{"compound": "Cs₅OsO₆", "space_group": "C2/m", "method": "DFT-r2SCAN", "mean electron mass [electron masses]": 3.10}
{"compound": "CsHoMgCl₆", "space_group": "P312", "method": "r2SCAN+rVV10", "energy of formation [eV per atom]": -2.48}
{"compound": "KNaMoBr₆", "space_group": "P3̄1c", "method": "r2SCAN+U+rVV10", "field gradient Vzz (K) [×10²¹ V/m²]": -0.156, "field gradient's asymmetry (K)": 0.00, "quadrupole coupling size (K) [MHz]": 0.228, "highest NQR line (K) [MHz]": 0.114, "field gradient Vzz (Na) [×10²¹ V/m²]": 0.24, "field gradient's asymmetry (Na)": 0.00}
{"compound": "NbRhIrCu", "space_group": "F-43m", "method": "DFT-r2SCAN", "mean Bader charge (Nb) [e]": 1.55, "mean Bader charge (Rh) [e]": -0.59, "mean Bader charge (Ir) [e]": -1.08, "mean Bader charge (Cu) [e]": 0.11}
{"compound": "Ba₄PuCl₁₀", "space_group": "I4/m", "method": "r2SCAN+rVV10", "electron density of states mass [m_e]": 0.66, "effective density of conduction states at 300 K [per cm³]": 1.3e+19, "distance to the next conduction band of its spin [eV]": 0.23, "distance to the conduction bottom of the other spin [eV]": 0.11, "hole density of states mass [m_e]": 19, "effective density of valence states at 300 K [per cm³]": 2.1e+21}
{"compound": "Y2ZrTe4", "space_group": "C2/m", "method": "r2SCAN+rVV10", "mean Bader basin volume (Y) [Å³]": 16.5, "mean Bader basin volume (Zr) [Å³]": 17.0, "mean Bader basin volume (Te) [Å³]": 41.9}
{"compound": "Fe₅(TeO₃)₆Cl₂", "space_group": "P1", "method": "r2SCAN+U+rVV10", "nearest neighbours (Te–O) [Å]": 1.88, "nearest neighbours (Fe–O) [Å]": 1.94, "nearest neighbours (Te–Cl) [Å]": 2.94}
{"compound": "Co8O2(AsO6)(AsO4)2", "space_group": "C2/m", "method": "r2SCAN+U", "bulk modulus [GPa]": 136}